First-principles data

Compound & Space group & Theory & Result \\
\hline
BaGeO$_2$ & Pbcm & DFT (r2SCAN) & calculated least direct gap 2.88 eV \\
Cu$_3$YO$_3$ & Pnna & hybrid DFT (HSE06) & calculated least direct gap 2.97 eV; density 5.69 g/cm³ \\
Li$_{24}$Zr$_6$O$_{29}$ & Cm & hybrid DFT (HSE06) & calculated least direct gap 4.48 eV \\
Ga$_3$CuO$_6$ & Pmna & DFT (r2SCAN) & calculated least direct gap 1.06 eV \\